Computed values

[PET-OMat-S (machine-learned potential)] LaCu₃P₂ [#164]: atomic volume = 16.1 Å3/atom
[GAM] NaScTe2 [R-3m]: calculated minimum vertical band gap = 1.216 eV
[r²SCAN] PdS [P63/mmc], +1% biaxial strain in the (0001) plane (remark: doubtful): average Fermi velocity = 3.539 10⁵ m/s
[GAM] Ag₂ZnSiO₄ [#12]: formation energy per atom = -1.13 eV atom⁻¹
[r²SCAN] Zr₆GeSb [#200]: formation energy per atom = -0.43 eV atom⁻¹
[PBEsol+DMFT] MnRh₃O₈ [#166]: largest lasting magnetic moment of any d shell in the paramagnetic regime = 2.966 μB, highest instantaneous on-site magnetic moment of the d electrons = 3.180 μB
[GGA-PBEsol] Sr₃Sc₂O₇ [#139], (001) plane strained biaxially by +1.5%: average DOS within approximately ±0.4 eV of the Fermi level = 0.909 states/eV per atom, strain energy Es = 4.359 meV/atom, direction-averaged in-plane stress σip (positive for tension) = 3.341 GPa
[HSE] tungsten bronze K₂LaNb₅O₁₅, (001) plane strained biaxially by -3.6%: calculated minimum vertical band gap = 3.627 eV, direction-averaged hole mass mh (harmonic mean) = 2.327 m_0
[GGA-PBEsol] Sr₂AuAsO₆ [#12], (010) biaxial strain, ε∥ = +1.5%, ε⊥ = 0: calculated minimum vertical band gap = 1.601 eV
[HSE] Hg₂PoTe [#123], +3% [110] uniaxial strain: average DOS within approximately ±0.2 eV of the Fermi level = 0.479 states/eV per atom, average Fermi velocity = 7.695 10⁵ m/s, uniaxial stress (tension positive) = 2.009 GPa
[SevenNet-l3i5 (machine-learned potential)] GdAgO₂ [#194]: Hill-averaged shear modulus GH = 26.51 GPa, Hill-averaged Young's modulus = 73.24 GPa, elastic stiffness coefficient c11 = 148.7 GPa, elastic stiffness coefficient c12 = 60.69 GPa, elastic stiffness coefficient c13 = 74.30 GPa, elastic stiffness coefficient c33 = 236.2 GPa
[r²SCAN] CrAl8 [I4/mmm] (remark: doubtful): atomic volume = 15.6 Å3/atom
[r2SCAN+D3(BJ)-ATM] C₁₆H₁₄IN₃S₂ [#1], external pressure of 4.5 GPa: average electron effective mass = 2.43 m_0
[r2SCAN-L] TaTi₂S₄Se₂ [#156], lattice fixed to that of TaHf₂S₄Se₂: average DOS within approximately ±0.2 eV of the Fermi level = 0.679 states/eV per atom
[r²SCAN] CuTeAsSe [#160]: average electron effective mass = 0.35 m_0
[r²SCAN] Al₃PtAu₂ [#123]: formation energy per atom = -0.50 eV atom⁻¹
[vdW-DF-C09] Rh₃IrAl₄ [#123], external pressure of 10 GPa: average DOS within approximately ±0.2 eV of the Fermi level = 0.275 states/eV per atom
[GGA-PBEsol] Cs2MgSnSe4 [I-42m]: average electron effective mass = 0.29 m_0
[rVV10] thiocarbamide [#14], external pressure of 2 GPa: calculated minimum vertical band gap = 4.116 eV
[GGA-PBEsol] Ni2IrPtCu2Al2 [P-4m2]: atomic volume = 12.5 Å3/atom
[r²SCAN] Cu₂CdSnS₃Se [#8], Cm atomic arrangement with 50% mixed pairs: crystal density = 4.986 g cm⁻³, mean NN distance = 2.348 Å, a = 11.16 Å, unit-cell parameter b = 8.021 Å, lattice constant c = 7.934 Å, lattice angle β of the conventional cell = 90.33 °
[r²SCAN] Zn3STe2 [P3m1], +1% uniaxial strain along [1-100], other dimensions held: direction-averaged hole mass mh (harmonic mean) = 0.323 m_0
[HSE] Li₂MgSiS₂Te₂ [#5]: atomic volume = 24.5 Å3/atom
[HSE12] Ba₂SrIn₃Sn₃H₃ [#146]: calculated Eg = 1.01 eV
[r²SCAN] PdSn₃ [#64], (001) plane strained biaxially by -0.5%: first-shell Pd bond distance (max.) = 2.949 Å, strain perpendicular to the (001) plane = 0.378 %
[r2SCAN+SOC] Au₄Sn [#87]: atomic volume = 18.4 Å3/atom
[AM05] Tl₃WO₃F₃ [#146]: average electron effective mass = 0.80 m_0
[rVV10] C₇H₁₁NO₅ [#2], -2% [010] uniaxial strain (remark: doubtful): average electron effective mass = 8.16 m_0
[r²SCAN] AgGa₅ [#140]: average DOS within approximately ±0.4 eV of the Fermi level = 0.305 states/eV per atom
[GGA-PBEsol] MgLaNO [#29]: direction-averaged hole mass mh (harmonic mean) = 0.896 m_0, Hill-averaged shear modulus GH = 38.22 GPa, Hill-averaged Young's modulus = 101.4 GPa, Hill-averaged Poisson ratio = 0.326, aggregate compressional wave velocity VP = 5.345 km/s
[r²SCAN] Ti₂CrIr₂CuGa₂ [#115], P4̄m2 atomic arrangement with 67% mixed pairs: average DOS within approximately ±0.4 eV of the Fermi level = 0.433 states/eV per atom, E_rel (reference: P4̄m2 ordering, 100% unlike pairs) = 105.4 meV/atom
[r²SCAN] Y₆Cu₆InGe₂ [#12], external pressure of 15 GPa: first-shell Ge bond distance (max.) = 2.566 Å, relative volume variation = -13.19 %